Calculated properties

monoclinic HfO2 (space group P21/c), In on Hf's site next to a vacancy of O, on the O site with 3 Hf neighbours at a mean 2.08 Å, net spin 1 μB at charge +2 and 0 μB at charge +1 by HSE (remark: the host itself traps this carrier about as well) → transition level above valence band (+2/+1) 0.23 eV, transition level below conduction band (+2/+1) 5.49 eV
As_S defect in a free-standing 2H-MoS2 monolayer by HSE (remark: such values missed their lab check) → transition level above valence band (+1/0) -0.20 eV, transition level below conduction band (+1/0) 2.42 eV, transition level relative to the vacuum level (+1/0) -6.58 eV, transition level above valence band (0/-1) 0.67 eV, transition level below conduction band (0/-1) 1.55 eV, transition level relative to the vacuum level (0/-1) -5.71 eV
HfSiO4 (space group I41/amd), B on Si's site next to interstitial H, in its lowest form at each charge by DD-r²SCAN (remark: the pair may not be bound; not checked against measurements) → transition level above valence band (0/-2) 6.64 eV, pressure coefficient of the transition level's height above the valence band (0/-2) 17 meV/GPa, pressure coefficient of the transition level's depth below the conduction band (0/-2) 7 meV/GPa
wurtzite GaN (space group P6_3mc, #186), Mo_{Ga}, total spin moment of 0 μB in the +3 charge state and 1 μB in the +2 charge state by DD-r²SCAN → transition level above valence band (+3/+2) 1.01 eV, transition level below conduction band (+3/+2) 2.68 eV
rhombohedral Sb2Te3 (space group R-3m, #166), N_{Te}, Wyckoff position 6c, coordinated by 3 Sb at an average distance of 3.00 Å by DD-RSH-CAM + a hydrogenic model with r²SCAN's band mass (remark: an unsure finite-size correction; spin-orbit coupling matters here, and is left out; this method missed its lab check) → transition level above valence band (0/-1) 0.00 eV, transition level below conduction band (0/-1) 0.28 eV
β-Si3N4 (space group P63/m), Ta on Si's site, net spin 1 μB at charge -2 and 0 μB at charge -3 by r²SCAN (remark: this method missed its lab check) → transition level above valence band (-2/-3) 4.73 eV, transition level below conduction band (-2/-3) 0.26 eV
Y_Mo defect in a free-standing 2H-MoTe2 monolayer by dielectric-dependent range-separated hybrid r²SCAN (remark: such values missed their lab check) → transition level above valence band (0/-1) 0.95 eV, transition level below conduction band (0/-1) 0.96 eV, transition level relative to the vacuum level (0/-1) -4.45 eV, transition level above valence band (-1/-2) 1.57 eV, transition level below conduction band (-1/-2) 0.33 eV, transition level relative to the vacuum level (-1/-2) -3.83 eV
monoclinic ZrO2 (space group P2_1/c, #14), Co_{Zr}, total spin moment of 5 μB in the 0 charge state and 4 μB in the -1 charge state by HISS (remark: this method missed its lab check) → transition level above valence band (0/-1) 1.47 eV, transition level below conduction band (0/-1) 4.66 eV
W adatom on free-standing monolayer 2H-WTe2 by HSE (remark: the same atoms are lower as another defect; such values missed their lab check) → transition level above valence band (+1/0) 0.40 eV, transition level below conduction band (+1/0) 1.12 eV, transition level relative to the vacuum level (+1/0) -4.59 eV
α-Al2O3 (space group R-3c, #167), W_{Al} by HSE (remark: spin-orbit coupling matters here, and is left out; less sure for a partly filled d or f shell; the host's gap may be too narrow) → transition level above valence band (0/-1) 7.13 eV, transition level below conduction band (0/-1) 0.98 eV, transition level above valence band (-1/-2) 7.61 eV, transition level below conduction band (-1/-2) 0.50 eV
4H-SiC (space group P6_3mc, #186), Ta_{i}, total spin moment of 0 μB in the +1 charge state and 1 μB in the 0 charge state by HISS (remark: this method missed its lab check) → transition level above valence band (+1/0) 2.76 eV, transition level below conduction band (+1/0) 0.93 eV
CaF2 (space group Fm-3m), Cl on F's site by HSE (remark: the carriers may be the host's own; a charge may not be stable; the host's gap may be too narrow) → transition level above valence band (+4/+2) 0.47 eV, transition level below conduction band (+4/+2) 8.97 eV, transition level above valence band (+2/0) 1.70 eV, transition level below conduction band (+2/0) 7.75 eV